- Ba8PtIn2 [C2/m]: r2SCAN electronic density of states at the Fermi level N(E_F) 0.72 per eV per atom
- Y2ZrTe4 [C2/m]: r2SCAN+rVV10 Drude plasma energy ħΩ_p 1.24 eV, root-mean-square Fermi velocity 3.19 ×10⁵ m/s, figure of merit ρ_0λ 106 ×10⁻¹⁶ Ω m², smallest intraband plasma frequency 1.15 eV, ħω_p (max) 1.39 eV, resistivity–mean free path product along the best axis 87.6 ×10⁻¹⁶ Ω m²
- Sr4AsP2 [I-42d]: r2SCAN+rVV10 shear modulus G 23.3 GPa, modulus of elasticity 59.3 GPa, ν 0.27, D_calc 4.05 g/cc, incompressibility K 43.7 GPa, universal anisotropic index 0.56
- La2In3Ga [Fmmm]: r2SCAN lanthanum 5d density of states at the Fermi energy per eV per lanthanum atom 0.88, lanthanum 4f density of states at the Fermi energy per eV per lanthanum atom 0.061, indium 5s density of states at the Fermi energy per eV per indium atom 0.013, indium 5p density of states at the Fermi energy per eV per indium atom 0.20, gallium 4s density of states at the Fermi energy per eV per gallium atom 0.012, gallium 4p density of states at the Fermi energy per eV per gallium atom 0.20
- RbMgAuS2 [Cmme]: r2SCAN+rVV10 average electron effective mass 0.44 m_e
- CsAsH2 [Pmmn]: r2SCAN+rVV10 enthalpy of formation -0.32 eV per atom
- LaAu2Sn3 [C2/m]: r2SCAN minimum gold–tin bond distance d_min 2.74 Å, minimum lanthanum–tin bond distance d_min 3.32 Å
- La4PtTe2S [P2/m]: r2SCAN+rVV10 lanthanum 5d density of states at the Fermi energy per eV per lanthanum atom 0.84, lanthanum 4f density of states at the Fermi energy per eV per lanthanum atom 0.097, platinum 5d density of states at the Fermi energy per eV per platinum atom 0.10, tellurium 5s density of states at the Fermi energy per eV per tellurium atom 0.006, tellurium 5p density of states at the Fermi energy per eV per tellurium atom 0.094, sulfur 3p density of states at the Fermi energy per eV per sulfur atom 0.036
- Pd4Au4Bi [I4/mmm]: r2SCAN lightness (L*) 82, a* value 2, CIE 1976 b* coordinate 3, CIELAB chroma C* 4
- KCuTiSeS2 [P2_1/m]: r2SCAN electronic density of states at the Fermi level N(E_F) 0.078 per eV per atom
- C16H11N3O2 [P-1]: r2SCAN+rVV10 hole effective mass at 6° from the b axis 7.0 m_e, m_h at 5° to [100] 15 m_e
- B19 MoIr [Pmma]: r2SCAN average Mo Bader charge 0.86 e, average Ir Bader charge -0.86 e